First-principles data

transition-state theory on HSE06-D3(BJ)//r2SCAN+rVV10 (no better than guessing on published processes) predicts that the initial uptake of Si2H6 with no inhibitor on bare (100) face of germanium (asymmetric dimers, p(2×2) periodicity) versus noncrystalline SiO2 carrying 4.1 OH groups per square nanometre (10 Pa precursor partial pressure) (remark: r2SCAN+rVV10 missed its lab check on sticking probabilities; first steps on ideal surfaces, not a film's selectivity; one patch of a glass that a learned potential made; the limits are for a further step that takes 1 s or no time; the slab has a lower form; this approach missed its lab check on selectivity; uptake on bare Ge is rough) has a lower limit of log10 of the uptake rate on bare Ge over that on SiO2 (400 °C) of 7.4, a lower limit of log10 of the uptake rate on bare Ge over that on SiO2 (500 °C) of 5.3, a lower limit of log10 of the uptake rate on bare Ge over that on SiO2 (600 °C) of 4.4, a upper limit of log10 of the uptake rate on bare Ge over that on SiO2 (400 °C) of 8.5, a upper limit of log10 of the uptake rate on bare Ge over that on SiO2 (500 °C) of 7.5 and a upper limit of log10 of the uptake rate on bare Ge over that on SiO2 (600 °C) of 6.7.